Computed values

Q: What does r2SCAN+rVV10 give for a (11-20)-oriented rhombohedral Cu3TaTe3Se surface [No. 160] (outermost layer Te, subsurface half a layer of Cu and CuTaTeSe, from the bulk band edges)?
A: The electron affinity is 3.37 eV.

Task: estimate the r²SCAN result for a (001)-oriented orthorhombic CaSn2O4 surface [No. 74] (outermost layer Sn, subsurface 2 O, from the bulk band edges).
Answer: electron affinity 1.78 eV

Task: estimate the r2SCAN+U result for a (11-1)-oriented monoclinic Cu2CoSiO5 surface [No. 12] (outermost layer half a layer of Cu, subsurface Cu and O, from the bulk band edges).
Answer: electron affinity 4.84 eV

Q: What does r²SCAN give for the (100) surface of CdBeS2 [Pmc21] (ending in CdS over BeS, from the bulk band edges)?
A: The electron affinity is 2.99 eV.

Q: What does r2SCAN+rVV10 give for a (01-13)-oriented trigonal MgBr2 surface [No. 164] (outermost layer Br, subsurface Mg, from the bulk band edges)?
A: The electron affinity is 2.18 eV.

Q: What does r2SCAN+rVV10 give for a (110)-oriented orthorhombic K2AgBi surface [No. 63] (outermost layer K, subsurface Bi, from the bulk band edges)?
A: The electron affinity is 1.46 eV.

Task: estimate the HSE06 result for a (001)-oriented monoclinic Er(OH)2Cl surface [No. 11] (outermost layer Cl, subsurface H, from the bulk band edges) (remark: 4f levels left out).
Answer: electron affinity 2.06 eV

Q: What does r2SCAN+rVV10 give for a (10-110)-oriented rhombohedral Bi2SnTe4 surface [No. 166] (outermost layer Te, subsurface Bi, from the bulk band edges)?
A: The electron affinity is 4.05 eV.

Task: estimate the r²SCAN result for a (110)-oriented chalcopyrite CaGeN2 surface (outermost layer N, subsurface CaGe, from the bulk band edges).
Answer: electron affinity 1.19 eV

Q: What does r²SCAN give for a (101)-oriented tetragonal ordered AgIn0.5Ga0.5S2 surface [No. 82] (outermost layer S, subsurface Ga, from the bulk band edges)?
A: The electron affinity is 4.92 eV.

Task: estimate the r²SCAN result for the (100) surface of BaCa4Cu2N4 [P4/ncc] (ending in half a plane of Ba over CaN, from the bulk band edges).
Answer: electron affinity 1.49 eV

Q: What does HSE06 give for the (121) surface of Ba4SrF10 [I4/m] (ending in F over 4 F, from the bulk band edges)?
A: The electron affinity is 0.18 eV.

Q: What does HSE06 give for the (110) surface of Na2NbO2(AsO4) [C2/c] (ending in 2 O over Na, from the bulk band edges)?
A: The electron affinity is 3.29 eV.

Task: estimate the r2SCAN+U result for a (101)-oriented tetragonal LiCaUF8 surface [No. 82] (outermost layer F, subsurface Li, from the bulk band edges).
Answer: electron affinity 6.47 eV

Task: estimate the HSE06 result for a (010)-oriented beta-BiNbO4 surface (outermost layer 2 O, subsurface Bi, from the bulk band edges).
Answer: electron affinity 2.51 eV

Task: estimate the HSE06 result for a (011)-oriented monoclinic SrBON surface [No. 14] (outermost layer SrN, subsurface SrO, from the bulk band edges).
Answer: electron affinity -0.39 eV

Q: What does HSE06 give for the (100) surface of Co2SiO4 [Pnma] (ending in Co over 2 O, from the bulk band edges)?
A: The electron affinity is 1.94 eV.

Task: estimate the r²SCAN result for a (11-20) slab of trigonal kalsilite (KAlSiO4) (outermost layer O, subsurface KAlSiO, from the bulk band edges).
Answer: electron affinity 2.82 eV

Q: What does r2SCAN+U give for a (10-1)-oriented monoclinic FeB4O7 surface [No. 11] (outermost layer O, subsurface B, from the bulk band edges)?
A: The electron affinity is 5.04 eV.

Task: estimate the r²SCAN result for a (010)-oriented orthorhombic Al2SiO4F2 surface [No. 62] (outermost layer F, subsurface AlO, from the bulk band edges).
Answer: electron affinity 3.10 eV

Q: What does r2SCAN+rVV10 give for a (100)-oriented orthorhombic C9H11ClCuN6 surface [No. 31] (outermost layer H, subsurface H, CN, 2 C, 2 H, N and CuC3N2H3Cl, from the bulk band edges)?
A: The electron affinity is 0.67 eV.

Q: What does HSE06 give for a (101)-oriented tetragonal Sr2MgWO6 surface (outermost layer half a layer of Mg, subsurface O, from the bulk band edges)?
A: The electron affinity is 0.80 eV.

Q: What does r²SCAN give for the (11-20) surface of Sr7Zr(BO3)6 [R-3] (ending in O over half a plane of Sr and Sr, from the bulk band edges)?
A: The electron affinity is -0.29 eV.

Task: estimate the r²SCAN result for a (001)-oriented triclinic Ba2BiO4 surface [No. 1] (outermost layer O, subsurface O, 2 Ba and O, from the bulk band edges).
Answer: electron affinity 2.23 eV